First-principles data

transition-state theory on r2SCAN+rVV10 gives the reaction SiMe3(OMe) → C4H11OSi* + H* (by C-H scission; SiMe3(OMe) = methoxytrimethylsilane) on bare Cu(111) surface (0.88 nm² cell, gas at 10 Pa) (remark: this method missed its lab check on sticking probabilities; assumes that the H is carried off) a log10(r_net / s⁻¹) per site at 150 °C, competing reactions neglected of -6.0, a log10(r_net / s⁻¹) per site at 250 °C, competing reactions neglected of -5.0, a log10(r_net / s⁻¹) per site at 350 °C, competing reactions neglected of -4.3 and a log10(r_net / s⁻¹) per site at 450 °C, competing reactions neglected of -3.8.
transition-state theory on ωB97M-V//r2SCAN+rVV10 predicts that the reaction O-GaMe2* + H2O → O-GaMe(OH)* + CH4 (co-reactant's ligand exchange; following O-H* + GaMe3 → O-GaMe2* + CH4; the grafted Ga is bonded to one O and one OH of the surface) on OH-covered bixbyite In2O3(111), bridging OH site density 3.4 per nm² (1.78 nm² cell) (remark: r2SCAN+rVV10 missed its lab check on barriers; the barrier may be largely the molecule's release from another site) has a log10 of the rate constant in s⁻¹ from the adsorbed state at 400 °C of 3.4.